First-principles data

Compound, Symmetry, Case, Theory, Result
MgAgInTe3, Cm, -, DFT-HSE06, theoretical density 5.115 g cm⁻³; mean nearest-neighbour (NN) spacing 2.781 Å; cell length a 15.18 Å; b-axis length 4.580 Å; lattice parameter c 6.508 Å; lattice angle β of the conventional cell 115.3 °
Ta2SnS6, P1, P1 order, rVV10, theoretical density 5.236 g cm⁻³; mean nearest-neighbour (NN) spacing 2.408 Å; cell length a 7.237 Å; b-axis length 7.593 Å; lattice parameter c 8.182 Å
TiRu2Si, Fm-3m, "ε_[110] = +0.5%, uniaxial", DFT-r2SCAN, theoretical density 8.678 g cm⁻³; mean nearest-neighbour (NN) spacing 2.579 Å; smallest first-neighbour distance of ruthenium 2.579 Å; longest Ru–neighbour distance in the first coordination sphere 2.592 Å; average strain perpendicular to the loading direction -0.136 %
VW2MoSe8, Imm2, -, r²SCAN+D3(BJ), theoretical density 7.810 g cm⁻³; mean nearest-neighbour (NN) spacing 2.507 Å; cell length a 3.304 Å; b-axis length 25.73 Å; lattice parameter c 5.734 Å; mean distance between the vanadium site and the 6 closest atoms 2.476 Å
ZrFe2B4, Immm, -, DFT-PBEsol, theoretical density 6.588 g cm⁻³; mean nearest-neighbour (NN) spacing 1.936 Å; cell length a 3.027 Å; b-axis length 3.248 Å; lattice parameter c 12.62 Å; mean distance between the zirconium site and the 12 closest atoms 2.463 Å
La4Rh4AlIn, C2/m, -, DFT-r2SCAN, theoretical density 8.073 g cm⁻³; mean nearest-neighbour (NN) spacing 2.738 Å; cell length a 9.895 Å; b-axis length 6.031 Å; lattice parameter c 7.647 Å; lattice angle β of the conventional cell 91.34 °
Nb5Sb, Cmmm, -, DFT-r2SCAN, theoretical density 8.793 g cm⁻³; mean nearest-neighbour (NN) spacing 2.859 Å; cell length a 4.581 Å; b-axis length 13.73 Å; lattice parameter c 3.520 Å; mean distance between the antimony site and the 14 closest atoms 3.083 Å
Fe4MnRuPt4Ni2, P4mm, -, DFT-PBEsol, theoretical density 13.73 g cm⁻³; mean nearest-neighbour (NN) spacing 2.579 Å; cell length a 2.666 Å; lattice parameter c 21.73 Å; mean distance between the ruthenium site and the 12 closest atoms 2.646 Å
Cu2GaAsSe4, I-4, -, DFT-HSE06, theoretical density 5.205 g cm⁻³; mean nearest-neighbour (NN) spacing 2.456 Å; cell length a 5.727 Å; lattice parameter c 11.43 Å; mean distance between the copper site and the 4 closest atoms 2.443 Å
AgBi, Pmma, -, rev-vdW-DF2, theoretical density 10.65 g cm⁻³; mean nearest-neighbour (NN) spacing 2.923 Å; cell length a 5.716 Å; b-axis length 4.525 Å; lattice parameter c 7.639 Å; mean first-shell distance ⟨R⟩ for the Ag site 3.064 Å
MgCo2Ge, P4/mmm, -, DFT-PBEsol, theoretical density 7.456 g cm⁻³; mean nearest-neighbour (NN) spacing 2.497 Å; cell length a 3.995 Å; lattice parameter c 2.997 Å; mean distance between the germanium site and the 14 closest atoms 2.662 Å
Mn2Se3, R-3, -, DFT-PBEsol, theoretical density 6.541 g cm⁻³; mean nearest-neighbour (NN) spacing 2.440 Å; cell length a 6.106 Å; lattice parameter c 16.36 Å; mean distance between the selenium site and the 4 closest atoms 2.441 Å
V3MoN2, P3m1, -, DFT-r2SCAN, theoretical density 7.018 g cm⁻³; mean nearest-neighbour (NN) spacing 2.009 Å; cell length a 2.901 Å; lattice parameter c 8.983 Å; mean distance between the vanadium site and the 3 closest atoms 1.989 Å
Ir3Pd5, C2/c, -, DFT-r2SCAN, theoretical density 15.65 g cm⁻³; mean nearest-neighbour (NN) spacing 2.683 Å; cell length a 10.56 Å; b-axis length 9.483 Å; lattice parameter c 5.314 Å; lattice angle β of the conventional cell 117.9 °
CaNiBr6, R-3, -, DFT-HSE06, theoretical density 4.252 g cm⁻³; mean nearest-neighbour (NN) spacing 2.458 Å; cell length a 6.559 Å; lattice parameter c 18.18 Å; mean first-shell distance ⟨R⟩ for the Br site 2.384 Å
Na2HF, P4/mmm, -, DFT-HSE06, theoretical density 2.100 g cm⁻³; mean nearest-neighbour (NN) spacing 2.351 Å; cell length a 3.331 Å; lattice parameter c 4.702 Å; mean distance between the fluorine site and the 6 closest atoms 2.354 Å
ordered Cd0.25Zn0.75Se, I-42m, -, DFT-PBEsol, theoretical density 5.459 g cm⁻³; mean nearest-neighbour (NN) spacing 2.466 Å; cell length a 5.754 Å; lattice parameter c 11.47 Å; mean distance between the selenium site and the 4 closest atoms 2.491 Å
Co4N (tetracobalt nitride), Pm-3m, "ε_[001] = -1%, uniaxial", DFT-PBEsol, theoretical density 8.437 g cm⁻³; mean nearest-neighbour (NN) spacing 1.979 Å; smallest first-neighbour distance of nitrogen 1.816 Å; longest N–neighbour distance in the first coordination sphere 1.839 Å; average strain perpendicular to the loading direction 0.249 %
CePt2Zn3, P6/mmm, -, DFT-PBEsol, theoretical density 11.75 g cm⁻³; mean nearest-neighbour (NN) spacing 2.694 Å; cell length a 5.263 Å; lattice parameter c 4.281 Å; mean distance between the platinum site and the 6 closest atoms 2.625 Å
Pt4Ni3, R3, "AFM, alternating (0001) planes", DFT-r2SCAN, theoretical density 16.76 g cm⁻³; mean nearest-neighbour (NN) spacing 2.611 Å
Y2Ni2Sn, Immm, -, DFT-r2SCAN, theoretical density 6.930 g cm⁻³; mean nearest-neighbour (NN) spacing 2.662 Å; cell length a 4.268 Å; b-axis length 5.609 Å; lattice parameter c 8.284 Å; mean distance between the tin site and the 4 closest atoms 2.679 Å
AgGa5, I4/mcm, -, DFT-PBEsol, theoretical density 7.008 g cm⁻³; mean nearest-neighbour (NN) spacing 2.615 Å; cell length a 6.430 Å; lattice parameter c 10.46 Å; mean first-shell distance ⟨R⟩ for the Ga site 2.853 Å
CsIF6, R-3m, -, DFT-HSE06, theoretical density 3.600 g cm⁻³; cell length a 5.965 Å; lattice parameter c 16.78 Å
Pd4In3Sn2Sb, P3m1, -, DFT-r2SCAN, theoretical density 8.778 g cm⁻³; mean nearest-neighbour (NN) spacing 2.731 Å; cell length a 4.283 Å; lattice parameter c 13.45 Å; mean distance between the palladium site and the 8 closest atoms 2.779 Å